| compound | space group | case | theory | remark | result |
|---|---|---|---|---|---|
| Hf2Zr3TiN6 | P3m1 | O substituting for N (site 6 of 6), 16.7% O | PBE | - | electronic density of states near the Fermi level (within about 0.4 eV) 0.346 states/eV per atom |
| ordered In0.5Ga0.5Te | R-3m | Ga_Te[0] center, periodic cell with 28 atoms | LDA | - | electronic density of states near the Fermi level (within about 0.4 eV) 0.364 states/eV per atom |
| strontium silicide SrSi2 | Fddd | - | r2SCAN | doubtful | electronic density of states near the Fermi level (within about 0.4 eV) 0.275 states/eV per atom |
| Lu8Te | P-62m | - | LAK | - | electronic density of states near the Fermi level (within about 0.4 eV) 0.799 states/eV per atom |
| gold chromium gallium oxide AuCr2GaO4 | C2/m | Rh_Cr center, ε_biaxial = -1%, strain plane (001) in the ordered-cell basis, Rh doping level 25% | PBEsol | not the ground state | electronic density of states near the Fermi level (within about 0.4 eV) 0.216 states/eV per atom; near-EF spin polarization 24.77 %; total spin moment per cell 8.702 Bohr magnetons; largest atomic spin magnetic moment 2.261 Bohr magnetons |
| InGa3As2Sb2 | Pm | V_As[0] center (next to 3 Ga and 1 In), periodic cell with 32 atoms | PBE | - | electronic density of states near the Fermi level (within about 0.4 eV) 0.192 states/eV per atom |
| ordered W0.75Mo0.25Si2 | Pmmm | - | LDA | - | electronic density of states near the Fermi level (within about 0.4 eV) 0.139 states/eV per atom |
| Mo | - | Ni_Mo center, 1 in every 32 substituted | PBE | - | electronic density of states near the Fermi level (within about 0.4 eV) 0.728 states/eV per atom |
| Cu-Ir compound Cu3Ir | Pm-3m | - | PBEsol | - | electronic density of states near the Fermi level (within about 0.4 eV) 0.698 states/eV per atom; GH 65.37 GPa; Young's modulus E in the Hill approximation 178.2 GPa; highest Gamma-point phonon wavenumber of the calculated cell 249.4 cm-1; unscreened plasma energy averaged over polarisation directions 5.152 eV; orientationally averaged ρλ figure of merit 8.310 10⁻¹⁶ Ω m² |
| AlIn2Ga3Sb6 | C222 | - | LDA | - | electronic density of states near the Fermi level (within about 0.4 eV) 0.399 states/eV per atom |
| Ti3SeS2 | P-6m2 | Hf_Ti center (next to 3 S and 3 Se), 1 in every 12 substituted | SCAN | - | electronic density of states near the Fermi level (within about 0.4 eV) 0.280 states/eV per atom |
| Cu-Zn compound CuZn | R-3m | Ga_Zn center, 1 in every 16 substituted | r2SCAN | - | electronic density of states near the Fermi level (within about 0.4 eV) 0.255 states/eV per atom |